DFT results

compound	symmetry	case	method	remark	result	experiment
CrMoCN	P-3m1, No. 164	-	PET-OMat-S (machine-learned potential)	-	incompressibility 361 GPa	-
ordered TiCoSi0.5Ge0.5	P21/m, No. 11	(2+2) SL	optPBE-vdW	doubtful: it includes the strain energy of another functional's geometry	E_f -0.67 eV per atom	-
FeCoNi2	P4/mmm, No. 123	-	HSE12s	-	theoretical E_g 0.00 eV	-
Hf3Ti3Te4Se2	R32	1 + 1 superlattice	mBEEF	doubtful: it includes the strain energy of another functional's geometry	E_f -0.80 eV per atom	-
Ge2SeTe	Pm	-	r2SCAN+rVV10	-	atomic volume 26.9 Å^3/atom	-
SnSeS	I212121	1 + 1 superlattice	PBEsol	doubtful: it relaxed to a cell whose proportions differ from the given one's by over 8%	electron band mass 0.21 m₀	-
cobalt metal (Co)	Fm-3m, No. 225	-	TM	-	magnetic moment 1.69 μ_B/atom	saturation moment per atom = 1.7 μB (close-packed cubic)
Sc2SeSF2	P4mm, No. 99	(1+1) SL	r²SCAN	-	atomic volume 14.5 Å^3/atom	-
ordered Ta0.5Nb0.5RuCoPt	Pmmm, No. 47	(1+1) SL	PBEsol	-	theoretical E_g 0.00 eV	-
CdTiGa2	P4/mmm	-	LDA	-	incompressibility 114 GPa	-
AlYAg2	Fm-3m, No. 225	-	PBEsol	-	mean density of states in a window of roughly ±0.4 eV centred on E_F 0.402 states/eV per atom	-
GaSe	-	sheet, two layers, parallel, Se over a deeper Se	r2SCAN+D4	-	E_vac − E_CBM 3.83 eV	-
CsBaSb	P63/mmc	-	PBEsol	-	hole effective mass (harmonic mean over directions) 0.134 m₀; shear modulus (VRH average) 16.31 GPa; VRH Young's modulus 39.71 GPa; elastic stiffness coefficient c11 47.16 GPa; elastic stiffness coefficient c12 18.26 GPa; elastic stiffness coefficient c13 10.70 GPa	-
In2Se	R-3m	-	r²SCAN	-	atomic volume 27.5 Å^3/atom	-
CoAuCuIn	P42/mmc, No. 131	-	PBEsol	not the ground state; doubtful	atomic volume 14.5 Å^3/atom	-
TiNbCo2Cu2	P-3m1	-	MACE-MPA-0 (machine-learned potential)	-	elastic stiffness coefficient c44 37.56 GPa; maximum zone-centre vibrational frequency of the computational cell 291.6 cm^-1; Poisson's ratio (Voigt–Reuss–Hill average) 0.402; polycrystalline longitudinal elastic wave velocity v_l 5.040 km s⁻¹; aggregate shear-wave velocity V_S 2.043 km s⁻¹; Debye temperature from elastic constants 291.7 K	-